First-principles data

formula  space group  system  theory  calculated energy gap [eV]
MgScNO  P4/mmm  +1.2% [001] uniaxial strain  HSE  1.97
Hg3Zn5S5Se3  P3m1  -  HSE  0.74